Calculated properties

crystal	space group	theory	remark	result
Sc3In2Te6	C2/m	r²SCAN+rVV10	-	shear modulus 23.4 GPa; tensile modulus 57.8 GPa; Poisson's ratio ν 0.23; ρ_calc 5.54 g/cm³; bulk modulus B 36.1 GPa; universal anisotropy factor A_U 0.59
C16H11ClN2O4	P-1	r²SCAN+rVV10	-	number of electrons in occupied 2p states per N atom 2.7; occupied N 2p band center relative to the valence band maximum -5.31 eV; number of electrons in occupied 3p states per Cl atom 5.0; occupied Cl 3p band center relative to the valence band maximum -2.81 eV
Nb5Ni	Cmmm	r2SCAN	metallic, and in good metals electrons carry most of the heat	ratio of bulk modulus to shear modulus 3.42; longitudinal sound velocity 5.41 km s⁻¹; shear-wave speed c_s 2.48 km s⁻¹; v_m 2.80 km s⁻¹; θ_D 325 K; minimum phonon thermal conductivity 0.88 W m⁻¹ K⁻¹
La2Au3InGa4	P-4m2	r2SCAN	-	ε″ (interband, 3 eV) 13; ε″ (interband, 5 eV) 7.0
Sr2Au2Ga	C2/c	r2SCAN	-	optical reflectivity R at 450 nm 58 %; optical reflectivity R at 550 nm 62 %; optical reflectivity R at 633 nm 67 %; optical reflectivity R at 650 nm 67 %
Rb2Cd2Po2S	C2/m	r²SCAN+rVV10	-	Rb-site V_zz 3.91 ×10²¹ V/m²; asymmetry parameter of the electric field gradient at Rb 0.24; Rb NQCC (absolute value) 12.6 MHz; highest Rb NQR frequency 6.36 MHz; Cd-site V_zz -5.01 ×10²¹ V/m²; asymmetry parameter of the electric field gradient at Cd 0.48
LaRhF6	R-3	r2SCAN	-	VB1–VB2 splitting 0.00 eV
Ac2FeInO6	C2/m	r²SCAN+U	-	density of states effective mass for electrons 17 m₀; N_c at 300 K 1.7e+21 cm^-3; energy difference from the first conduction band to the next with the same spin 0.00 eV; hole mass 1.0 m₀; valence band DOS mass 2.2 m₀; valence-band effective DOS at 300 K 8.2e+19 cm^-3
La3AuAl3Sn2	P-62m	r2SCAN	-	Re ε_r at 633 nm wavelength -0.53; dielectric loss factor ε″ at 633 nm wavelength 27
Li3YBi2	P-3m1	r2SCAN	-	shear modulus 31.8 GPa; tensile modulus 76.0 GPa; Poisson's ratio ν 0.20; ρ_calc 6.44 g/cm³; bulk modulus B 41.7 GPa; universal anisotropy factor A_U 0.84
NaYCu2P2	P-3m1	r2SCAN	-	absorption cross section per particle volume (C_abs/V) for a small sphere immersed in water, 400 to 700 nm 13 μm²/μm³; absorption cross section per particle volume (C_abs/V) for a small sphere immersed in water, 700 to 1350 nm 1.6 μm²/μm³
C20H24CoN14O4	P-1	r²SCAN+rVV10	-	fully spin-polarised energy range at the top of the valence band 0.24 eV; E_CBM(opposite spin) − E_CBM 0.99 eV
K2HAsO4·6H2O	Cc	r2SCAN	-	computed band-gap energy 5.06 eV
double perovskite Sm2CoMnO6	-	r²SCAN+U	-	fully spin-polarised energy range at the top of the valence band 0.03 eV; E_CBM(opposite spin) − E_CBM 0.91 eV
NiGaCm3S7	P6_3	r2SCAN	-	atomic volume 21.2 Å^3/atom
Re3Ge7	Cmcm	r2SCAN	-	optical reflectivity R at 450 nm 50 %; optical reflectivity R at 550 nm 47 %; optical reflectivity R at 633 nm 48 %; optical reflectivity R at 650 nm 48 %